[harmonic transition-state theory on RPBE//rev-vdW-DF2] decomposition of surface-bound CHNH to surface-bound HCN and hydrogen adatom on Ru(0001): log10 of the forward rate constant in s⁻¹ at 200 °C = 1.8, log10 of the forward rate constant in s⁻¹ at 300 °C = 3.8, log10 of the forward rate constant in s⁻¹ at 400 °C = 5.3, log₁₀(k_−1/s⁻¹), reverse step, per site with θ = 1 for each reacting adsorbate, T = 300 °C = 2.5
[harmonic transition-state theory on optB88-vdW//rev-vdW-DF2] step Co(CH2CHCH2)* + H* → Co* + CH3CHCH2* on the Al/Co-terminated CoAl(110) surface (remark: the same calculation in rev-vdW-DF2 missed its lab check on barriers; the program warned about an electronic state): common logarithm of the rate constant of the forward reaction in s⁻¹ per site, at 200 °C and unit coverages = -3.1, common logarithm of the rate constant of the forward reaction in s⁻¹ per site, at 300 °C and unit coverages = -0.4, common logarithm of the rate constant of the forward reaction in s⁻¹ per site, at 400 °C and unit coverages = 1.5, log₁₀(k_−1/s⁻¹), reverse step, per site with θ = 1 for each reacting adsorbate, T = 300 °C = 3.5
[harmonic transition-state theory on RPBE//rev-vdW-DF2] reaction W(C6H6)2* + O* → W(cyclo[CCHCHCHCHCH])(C6H6)* + OH* on W(110): common logarithm of the rate constant of the forward reaction in s⁻¹ per site, at 200 °C and unit coverages = -1.1, common logarithm of the rate constant of the forward reaction in s⁻¹ per site, at 300 °C and unit coverages = 1.3, common logarithm of the rate constant of the forward reaction in s⁻¹ per site, at 400 °C and unit coverages = 2.9, log₁₀(k_−1/s⁻¹), reverse step, per site with θ = 1 for each reacting adsorbate, T = 300 °C = -19.0
[harmonic transition-state theory on RPBE//rev-vdW-DF2] reaction cyclo[CCCHCHCHCH]* → CCHCHCHCHC* on Ru/Si-terminated CsCl-type RuSi(110): log10 of the forward rate constant in s⁻¹ at 200 °C = -2.3, log10 of the forward rate constant in s⁻¹ at 300 °C = 0.4, log10 of the forward rate constant in s⁻¹ at 400 °C = 2.2, decadic logarithm of the backward rate coefficient in s⁻¹ at 300 °C = 10.0